Simulation summary

We ran r²SCAN on Li3Cr2PuSe6 [C2/m] and found that its μ_0M is 0.53 T.

We ran r²SCAN on CoFeMnV [F-43m] and found that its μ_0M is 1.17 T and its spin polarization at E_F is 77 %.

When Ni12CrV3 [P4/mmm] is calculated with r²SCAN, the μ_0M is 0.36 T and the spin polarization at E_F is 93 %.

We ran r²SCAN on ZnRh2Ni2 [C2/m] and found that its μ_0M is 0.46 T and its spin polarization at E_F is -33 %.

We ran r2SCAN+U on Mn3CuLa4O12 [P-1] and found that its μ_0M is 0.49 T and its spin polarization at E_F is 100 %.

When AuAgMn [I4mm] is calculated with r²SCAN, the μ_0M is 0.98 T and the spin polarization at E_F is -19 %.

We ran r2SCAN+rVV10 on Rb3CrS3 [P-1] and found that its μ_0M is 0.084 T.

When Ti2CrMn5B2 [P4/mbm] is calculated with r²SCAN, the μ_0M is 0.64 T and the spin polarization at E_F is -40 %.